At the r²SCAN+U level, FrTlNiF6 (Imma) shows an energy separation to the next valence band of the same spin of 0.02 eV.

At the r²SCAN level, Na2MnAlS4 (I-4) shows an energy separation to the next valence band of the same spin of 0.07 eV.

At the r²SCAN+U level, K4CaMn3F12 (Im-3m) shows an energy separation to the next valence band of the same spin of 0.00 eV.

At the r²SCAN+rVV10 level, Rb3Ce3HfS8 (R-3m) shows an energy separation to the next valence band of the same spin of 0.00 eV and an energy offset to the valence-band maximum of the other spin channel of 0.03 eV.

According to r²SCAN+U, Mg14NiMnO16 (Pmmm) has an energy separation to the next valence band of the same spin of 0.12 eV.

According to r²SCAN+U, Li2Fe3SbO8 (P63mc) has an energy separation to the next valence band of the same spin of 0.00 eV.

According to r²SCAN, Sr4GaRuO8 (Cmmm) has an energy separation to the next valence band of the same spin of 0.00 eV.

At the r²SCAN+U level, CsZn2UCl8 (R-3) shows an energy separation to the next valence band of the same spin of 0.00 eV and an energy offset to the valence-band maximum of the other spin channel of 2.02 eV.

According to r²SCAN+rVV10, KRuH2Cl8 (P-1) has an energy separation to the next valence band of the same spin of 0.00 eV.

At the r²SCAN+U level, VSb(PO4)2 (P21/m) shows an energy separation to the next valence band of the same spin of 0.22 eV.

According to r²SCAN+U, CeFe2F8 (Cm) has an energy separation to the next valence band of the same spin of 2.21 eV and an energy offset to the valence-band maximum of the other spin channel of 0.43 eV.

According to r²SCAN+U, K3Na3CoF8 (R-3m) has an energy separation to the next valence band of the same spin of 0.00 eV and an energy offset to the valence-band maximum of the other spin channel of 0.81 eV.

According to r²SCAN+rVV10, Rb2Eu2SbAs (P4mm) has an energy separation to the next valence band of the same spin of 0.00 eV and an energy offset to the valence-band maximum of the other spin channel of 1.14 eV.

According to r²SCAN+rVV10, UCl3·6H2O (P2/c) has an energy separation to the next valence band of the same spin of 0.00 eV.

According to r²SCAN+rVV10, AuS2O6F2 (P-1) has an energy separation to the next valence band of the same spin of 0.78 eV.

According to r²SCAN, Na2Ni2NpSe4 (P-1) has an energy separation to the next valence band of the same spin of 0.00 eV.